Within DFT-PBE, the (100) surface of perovskite YScO<sub>3</sub> (thickness t = 8.6 Å) is found to have an average nearest-neighbor distance of 2.081 Å, a slab thickness between the outermost nuclei of 7.366 Å and a minimum atomic pair distance r<sub>min</sub> of 1.987 Å.

Bi<sub>Fe</sub> in hercynite (FeAl<sub>2</sub>O<sub>4</sub>) (1/4 substitution) was studied in DFT-r2SCAN, where its net spin magnetic moment per cell equals 3.541 Bohr magnetons and its largest atomic spin magnetic moment equals 3.027 Bohr magnetons.

A 2D form of MnBi<sub>2</sub>Se<sub>2</sub>Te<sub>2</sub> (#166) (number of layers: 2) was studied in LDA (VWN), where its largest atomic spin magnetic moment equals 4.200 Bohr magnetons.

Within r2SCAN+rVV10, SrCaHfZrO<sub>6</sub> (#82) (remark: doubtful: it includes the strain energy of another functional's geometry) is found to have a SrCaHf<sub>2</sub>O<sub>6</sub>–SrCaZr<sub>2</sub>O<sub>6</sub> mixing energy (I-42m endmembers as reference) of 0.180 meV/atom.

A (110) slab of ScRu (around 9 angstroms thick, outermost scandium swapped out for titanium) was studied in DFT-PBE, where its average nearest-neighbor distance equals 2.611 Å, its height difference Δz between the highest and lowest atoms equals 6.559 Å and its nearest-neighbour separation between a substitutional atom and the host film equals 2.538 Å.

Within DFT (LDA), V<sub>Zn</sub> (q = 0) in Li<sub>4</sub>Zn<sub>4</sub>As<sub>3</sub>P (#215) (24-site supercell, all Δμ = 0 relative to the elemental phases) (remark: doubtful: it includes the strain energy of another functional's geometry) is found to have an E<sub>f</sub> of 2.0 eV.

Within RPBE, a (11-20) slab of Al (around 10 Å in thickness) is found to have a DOS near E<sub>F</sub> (about ±0.2 eV) of 0.499 states/eV per atom.

The (001) surface of HfTe<sub>2</sub> (#227) (thickness t = 11.3 Å) was studied in DFT-r2SCAN, where its average nearest-neighbor distance equals 2.817 Å, its slab thickness between the outermost nuclei equals 9.101 Å and its minimum atomic pair distance r<sub>min</sub> equals 2.756 Å.